DFT results

r²SCAN gives CaFe2O4-type BaHo2O4 a rigidity modulus of 67 GPa and a modulus of elasticity in tension of 171 GPa. r²SCAN gives tetragonal Al1 Ge2 Yb2 (P4/mbm) a rigidity modulus of 55 GPa and a modulus of elasticity in tension of 130 GPa. r²SCAN predicts that orthorhombic Al2 Ca1 O6 Th1 (Pmn21) has a rigidity modulus of 121 GPa and a modulus of elasticity in tension of 301 GPa. r²SCAN gives monoclinic B4 Be1 Ni4 (C2/m) a rigidity modulus of 116.3 GPa and a modulus of elasticity in tension of 303 GPa. r²SCAN gives monoclinic B18 Li8 O1 (C2/m) a rigidity modulus of 77 GPa and a modulus of elasticity in tension of 193 GPa. r²SCAN gives LiLuNi2B8 (Amm2) a rigidity modulus of 142 GPa and a modulus of elasticity in tension of 342 GPa. r2SCAN+rVV10 gives InIO4 (Cmcm) a rigidity modulus of 49.8 GPa and a modulus of elasticity in tension of 130 GPa. r2SCAN+rVV10 gives orthorhombic ordered SrI1.5Br0.5 (Pmc21) a rigidity modulus of 9.6 GPa and a modulus of elasticity in tension of 25 GPa.